Simulation summary

crystal  space group  theory  result
Rb3Au2I (rubidium gold iodide)  I4/mmm, #139  r2SCAN  iodine electric field gradient (V_zz) 1.82 ×10²¹ V/m²; EFG asymmetry parameter η at the I site 0.00; absolute value of the nuclear quadrupole coupling constant of iodine 30.3 MHz; I NQR frequency ν_NQR (highest line) 9.10 MHz
C2H8Cl2N4NiS2  Cc, #9  r2SCAN+rVV10  nickel electric field gradient (V_zz) 6.14 ×10²¹ V/m²; EFG asymmetry parameter η at the Ni site 0.91; absolute value of the nuclear quadrupole coupling constant of nickel 24.1 MHz; Ni NQR frequency ν_NQR (highest line) 13.6 MHz
RhCuZnGa intermetallic  Pmmm, #47  r2SCAN  rhodium electric field gradient (V_zz) -3.15 ×10²¹ V/m²; EFG asymmetry parameter η at the Rh site 0.07; copper electric field gradient (V_zz) 4.10 ×10²¹ V/m²; EFG asymmetry parameter η at the Cu site 0.53; absolute value of the nuclear quadrupole coupling constant of copper 21.8 MHz; Cu NQR frequency ν_NQR (highest line) 11.4 MHz
Ni9AlSn2 intermetallic  P4/mmm, #123  r2SCAN  aluminum electric field gradient (V_zz) -0.08 ×10²¹ V/m²; EFG asymmetry parameter η at the Al site 0.00; absolute value of the nuclear quadrupole coupling constant of aluminum 0.269 MHz; Al NQR frequency ν_NQR (highest line) 0.081 MHz; tin electric field gradient (V_zz) 1.70 ×10²¹ V/m²; EFG asymmetry parameter η at the Sn site 0.00
ZrReSi (zirconium rhenium silicide)  P-62m, #189  r2SCAN  zirconium electric field gradient (V_zz) 5.39 ×10²¹ V/m²; EFG asymmetry parameter η at the Zr site 0.48; absolute value of the nuclear quadrupole coupling constant of zirconium 22.9 MHz; Zr NQR frequency ν_NQR (highest line) 6.60 MHz; rhenium electric field gradient (V_zz) 19.9 ×10²¹ V/m²; EFG asymmetry parameter η at the Re site 0.13
Cd3ZnO4 (cadmium zinc oxide)  Pmn2_1, #31  r2SCAN  zinc electric field gradient (V_zz) 0.61 ×10²¹ V/m²; EFG asymmetry parameter η at the Zn site 0.12; absolute value of the nuclear quadrupole coupling constant of zinc 1.80 MHz; Zn NQR frequency ν_NQR (highest line) 0.537 MHz
NiPd3Ga2  Ibam  r2SCAN  nickel electric field gradient (V_zz) 1.98 ×10²¹ V/m²; EFG asymmetry parameter η at the Ni site 0.70; absolute value of the nuclear quadrupole coupling constant of nickel 7.75 MHz; Ni NQR frequency ν_NQR (highest line) 4.18 MHz; gallium electric field gradient (V_zz) -4.39 ×10²¹ V/m²; EFG asymmetry parameter η at the Ga site 0.17
V12MnGe3 (vanadium manganese germanide)  Pmmm, #47  r2SCAN  manganese electric field gradient (V_zz) 0.51 ×10²¹ V/m²; EFG asymmetry parameter η at the Mn site 0.29; absolute value of the nuclear quadrupole coupling constant of manganese 4.03 MHz; Mn NQR frequency ν_NQR (highest line) 1.19 MHz
ZrAu4 intermetallic  I4/m, #87  r2SCAN  zirconium electric field gradient (V_zz) -2.97 ×10²¹ V/m²; EFG asymmetry parameter η at the Zr site 0.00; absolute value of the nuclear quadrupole coupling constant of zirconium 12.6 MHz; Zr NQR frequency ν_NQR (highest line) 3.79 MHz
LaMn6Ge6 (lanthanum manganese germanide)  Amm2, #38  r2SCAN  lanthanum electric field gradient (V_zz) -0.87 ×10²¹ V/m²; EFG asymmetry parameter η at the La site 0.58; absolute value of the nuclear quadrupole coupling constant of lanthanum 4.33 MHz; La NQR frequency ν_NQR (highest line) 0.895 MHz
LaMgB5O10 (lanthanum magnesium pentaborate)  P2_1/c, #14  r2SCAN  lanthanum electric field gradient (V_zz) -14.7 ×10²¹ V/m²; EFG asymmetry parameter η at the La site 0.44; absolute value of the nuclear quadrupole coupling constant of lanthanum 73.2 MHz; La NQR frequency ν_NQR (highest line) 15.4 MHz; magnesium electric field gradient (V_zz) 1.93 ×10²¹ V/m²; EFG asymmetry parameter η at the Mg site 0.41
Ti2(PO4)3  R-3c, #167  r2SCAN  titanium electric field gradient (V_zz) 0.62 ×10²¹ V/m²; EFG asymmetry parameter η at the Ti site 0.00; absolute value of the nuclear quadrupole coupling constant of titanium 3.69 MHz; Ti NQR frequency ν_NQR (highest line) 0.790 MHz; phosphorus electric field gradient (V_zz) 0.66 ×10²¹ V/m²; EFG asymmetry parameter η at the P site 0.04
Y4MgAuZn2  R-3m  r2SCAN  magnesium electric field gradient (V_zz) -0.51 ×10²¹ V/m²; EFG asymmetry parameter η at the Mg site 0.00; absolute value of the nuclear quadrupole coupling constant of magnesium 2.45 MHz; Mg NQR frequency ν_NQR (highest line) 0.736 MHz; zinc electric field gradient (V_zz) 1.31 ×10²¹ V/m²; EFG asymmetry parameter η at the Zn site 0.00
Na2ScSbS4  Imma  r2SCAN  scandium electric field gradient (V_zz) -0.84 ×10²¹ V/m²; EFG asymmetry parameter η at the Sc site 0.56; absolute value of the nuclear quadrupole coupling constant of scandium 4.49 MHz; Sc NQR frequency ν_NQR (highest line) 0.931 MHz; antimony electric field gradient (V_zz) -2.13 ×10²¹ V/m²; EFG asymmetry parameter η at the Sb site 0.21
ZrCo2GaAl4 intermetallic  I4/mmm, #139  r2SCAN  aluminum electric field gradient (V_zz) 1.60 ×10²¹ V/m²; EFG asymmetry parameter η at the Al site 0.83; absolute value of the nuclear quadrupole coupling constant of aluminum 5.68 MHz; Al NQR frequency ν_NQR (highest line) 1.55 MHz
Cs3Li2UBr9 (cesium lithium uranium bromide)  P-3m1, #164  r2SCAN+U  lithium electric field gradient (V_zz) 0.117 ×10²¹ V/m²; EFG asymmetry parameter η at the Li site 0.00; absolute value of the nuclear quadrupole coupling constant of lithium 0.113 MHz; Li NQR frequency ν_NQR (highest line) 0.057 MHz
dolomite-type MgSn(BO3)2  -  r2SCAN  magnesium electric field gradient (V_zz) -0.62 ×10²¹ V/m²; EFG asymmetry parameter η at the Mg site 0.00; absolute value of the nuclear quadrupole coupling constant of magnesium 2.99 MHz; Mg NQR frequency ν_NQR (highest line) 0.898 MHz; tin electric field gradient (V_zz) -2.57 ×10²¹ V/m²; EFG asymmetry parameter η at the Sn site 0.00
CaPd(CO3)2  R-3  r2SCAN  oxygen electric field gradient (V_zz) 12.0 ×10²¹ V/m²; EFG asymmetry parameter η at the O site 0.89; absolute value of the nuclear quadrupole coupling constant of oxygen 7.40 MHz; O NQR frequency ν_NQR (highest line) 1.99 MHz
Bi2GeTe4  R-3m, #166  r2SCAN+rVV10  bismuth electric field gradient (V_zz) 2.17 ×10²¹ V/m²; EFG asymmetry parameter η at the Bi site 0.00; absolute value of the nuclear quadrupole coupling constant of bismuth 22.1 MHz; Bi NQR frequency ν_NQR (highest line) 3.69 MHz; germanium electric field gradient (V_zz) 0.49 ×10²¹ V/m²; EFG asymmetry parameter η at the Ge site 0.00
Zr6MnAu2 intermetallic  P-62m, #189  r2SCAN  manganese electric field gradient (V_zz) 3.08 ×10²¹ V/m²; EFG asymmetry parameter η at the Mn site 0.00; absolute value of the nuclear quadrupole coupling constant of manganese 24.6 MHz; Mn NQR frequency ν_NQR (highest line) 7.38 MHz
Zr3NiIr2Zn2In  Amm2, #38  r2SCAN  nickel electric field gradient (V_zz) -2.64 ×10²¹ V/m²; EFG asymmetry parameter η at the Ni site 0.85; absolute value of the nuclear quadrupole coupling constant of nickel 10.3 MHz; Ni NQR frequency ν_NQR (highest line) 5.76 MHz; zinc electric field gradient (V_zz) -1.57 ×10²¹ V/m²; EFG asymmetry parameter η at the Zn site 0.77
TaNb4C5 (tantalum niobium carbide)  Immm, #71  r2SCAN  tantalum electric field gradient (V_zz) 2.46 ×10²¹ V/m²; EFG asymmetry parameter η at the Ta site 0.05; absolute value of the nuclear quadrupole coupling constant of tantalum 188 MHz; Ta NQR frequency ν_NQR (highest line) 40.4 MHz
SrLaAuTeSe2  Cmcm, #63  r2SCAN+rVV10  strontium electric field gradient (V_zz) -2.92 ×10²¹ V/m²; EFG asymmetry parameter η at the Sr site 0.11; absolute value of the nuclear quadrupole coupling constant of strontium 21.5 MHz; Sr NQR frequency ν_NQR (highest line) 3.58 MHz; lanthanum electric field gradient (V_zz) 3.78 ×10²¹ V/m²; EFG asymmetry parameter η at the La site 0.30
ZrAtBr3  Cc, #9  r2SCAN+rVV10  zirconium electric field gradient (V_zz) -2.13 ×10²¹ V/m²; EFG asymmetry parameter η at the Zr site 0.26; absolute value of the nuclear quadrupole coupling constant of zirconium 9.05 MHz; Zr NQR frequency ν_NQR (highest line) 2.68 MHz; astatine electric field gradient (V_zz) 34.8 ×10²¹ V/m²; EFG asymmetry parameter η at the At site 0.70